Computed values

| compound | symmetry | case | theory | remark | result |
|---|---|---|---|---|---|
| VIr8 | I4/mmm | - | r2SCAN+SOC | - | density of states within about 0.2 eV of the Fermi level 0.818 states/eV per atom |
| Ti11PdIr4 | C2 | middle pair | HSE06 | doubtful: it includes the strain energy of another functional's geometry | interaction energy of the pair (negative for attraction) 0.097 eV |
| CaNi2P4 (010) surface | Fddd | 6.9 Å thin film | WC | - | density of states within about 0.2 eV of the Fermi level 0.379 states/eV per atom |
| TiMo3S4Se4 | P3m1 | - | LDA | - | density of states within about 0.4 eV of the Fermi level 0.163 states/eV per atom |
| Sr2AgSbO6 | I4/m | - | PBEsol | - | electron effective mass 1.10 electron masses |
| Pt7PdGe2Si6 | Pm | neutral Va_Ge center (next to 6 Pt and 2 Si), 32-atom cell, chemical potentials of the pure elements | r2SCAN | - | formation energy 0.51 eV |
| CaPtZnAl2 | I4mm | - | r2SCAN | - | formation energy -0.71 eV per atom |
| Zr2VSe6 | R-3 | sheet, 1 layer | rVV10 | - | formation energy -0.93 eV per atom |
| La2TiIr4Ge3 | C222 | - | r2SCAN+rVV10 | - | density of states within about 0.4 eV of the Fermi level 0.624 states/eV per atom |
| Ta2W4CN5 | P3m1 | neutral Va_W center (site 1 of 4), 48 atoms/cell | PBEsol | - | density of states within about 0.4 eV of the Fermi level 0.317 states/eV per atom |
| Au6Cu3Ga2 | P-1 | neutral Va_Au center (next to 6 Au, 4 Cu and 2 Ga), 33-atom cell, chemical potentials of the pure elements | LDA | doubtful: it includes the strain energy of another functional's geometry | formation energy 1.20 eV |
| CdIn2SnAs2P2 | Fmm2 | - | r2SCAN | - | volume 27.0 Å³ per atom |
| Ti4MoC4N | R-3m | Bi_Mo center, substituted fraction x = 1/4 | r2SCAN | - | lattice constant a 3.085 Å; lattice constant c 37.58 Å; mean distance from the doped site to its 6 nearest neighbours 2.295 Å; change in volume per atom 3.077 % |
| HfSnS2Se2 | P3m1 | Ta_Sn center (next to 6 Se), substituted fraction x = 1/8 | r2SCAN+D3(BJ) | - | lattice constant a 3.720 Å; lattice constant c 24.24 Å; mean distance from the doped site to its 6 nearest neighbours 2.594 Å; change in volume per atom -0.457 % |
| Ga2Al6B8CN15 | P1 | - | r2SCAN+D4 | doubtful | largest spin moment on one atom 0.001 μB |
| Ca3Mg7Ag4 | C2/m | Pb_Mg center (site 4 of 4), substituted fraction x = 1/21 | LDA | doubtful: it includes the strain energy of another functional's geometry | substitution energy -0.37 eV |
| LaZr8 | I4/mmm | neutral He_i center, supercell of 27 atoms, under zirconium-rich conditions | PET-MAD-S 1.6 (machine-learned potential) | - | formation energy 2.35 eV |
| Cu2Sb-type MnAlGe | P4/nmm | As substituting for Al, 1 in 8 | HSEsol | - | density of states within about 0.4 eV of the Fermi level 0.337 states/eV per atom; spin polarisation near the Fermi level -25.85 %; net spin moment of the cell 26.28 μB; largest spin moment on one atom 3.575 μB |
| AgSbS3 | C2/m | - | r2SCAN | - | mean distance from S to its 3 nearest neighbours 2.552 Å |
| chalcopyrite CuInTe2 | - | Ca_In center, substituted fraction x = 1/8 | r2SCAN | - | mean distance from the doped site to its 4 nearest neighbours 2.997 Å; change in volume per atom 1.207 % |
| Ag5Al2 (110) surface | I4/mmm | 4.3 Å thin film | LDA | - | work function 4.47 eV |
| rhombohedral BiFeO3 | - | Nb_Bi center, substituted fraction x = 1/8 | r2SCAN | doubtful | substitution energy -2.46 eV |
| Sr3Mg2In9 | C2/m | Ag_In center (8-fold site), substituted fraction x = 1/18 | SevenNet-0 (machine-learned potential) | - | substitution energy -0.17 eV |
| NbOBr2 | C2 | - | rVV10 | - | formation energy -1.85 eV per atom |